Hf on Si's site near the interface of HfO2 on Si(001), 2.7 Å into the Si from interface 2, the lower (001) face of Si against HfO2, at a site bonded to 4 Si
functional: DFT-r2SCAN
remark: one site in one model; includes a wider rearrangement of the stack; not converged with the cell's size; its depth differs with its charge
defect effective U parameter centered on charge state +1: 0.19 eV

atomic H on the Al-terminated θ-CuAl2(001) surface, 1.4 H atoms/nm², most stable site
functional: rev-vdW-DF2
maximum displacement of the host atoms: 0.48 angstrom
host-lattice distortion energy E_dist: 0.16 eV

rhombohedral YOF [R-3m], Fe on Y's site, with the pure elements as reservoirs
functional: r²SCAN with HSE06 band edges
remark: not checked against measurements
E_form (E_F at midgap): 6.77 eV
stable charge state q at midgap E_F: 0.00 e

amorphous In-Ga-Zn-O (In:Ga:Zn = 2:3:1), In atom (bonded to 5 O at 2.07 to 2.33 Å), defect-free, quenched sample 7
functional: LAK on r²SCAN geometries
remark: such values missed their lab check, which had only other elements; a learned potential made the glass; the sign means little, as η is near 1
C_Q(¹¹⁵In): 203 MHz

reaction C2H2* → 2 CH* on Al-terminated D023-ZrAl3(110)
functional: optB88-vdW//rev-vdW-DF2
remark: the same calculation in rev-vdW-DF2 missed its lab check
activation energy from the adsorbed reactant: 1.05 eV
transition-state energy relative to the gas-phase reactant: -1.43 eV

hydroxyl-covered monoclinic HfO2(001) with 7.6 bridged OH groups per nm², band of the O-H stretch of hydrogen-bonded OH bonded to two Hf (4 modes per cell), 1.1 nm² cell
functional: r²SCAN+rVV10
remark: such values missed their lab check in r2SCAN+rVV10
minimum harmonic wavenumber among the band's modes: 3440 cm-1
highest harmonic frequency in the band: 3445 cm-1

bare InAs(110), etch step *In + *AsH2 + HF(g) → *In-F + AsH3(g) (HF turning AsH2 into AsH3; once the site has reacted with 2 HF), 1.57 nm² cell
functional: rev-vdW-DF2//r²SCAN+rVV10
remark: not checked against measurements; a higher saddle may lie on the way; the saddle covers only a later part of the step
reaction barrier measured from the adsorbed initial state: 0.29 eV
transition-state energy relative to the separated reactants: -0.30 eV
effective barrier (largest energy rise from an earlier to a later state along the pathway, including desorption): 1.05 eV

anatase TiO2(001) hydroxylated to 4.7 terminal OH groups/nm², adsorbed product of the step O-Ti(OEt)3* + H2O → O-Ti(OH)(OEt)2* + EtOH (earlier: Ti(OEt)4 monomer binds at O-H and loses OEt as EtOH), coverage 0.78 per nm²
functional: r²SCAN on r²SCAN+rVV10 geometries
remark: the real surface's full reconstruction is left out; the product may have lower forms
vacuum-level shift upon adsorption (vs. the adsorbate-free surface): -0.42 eV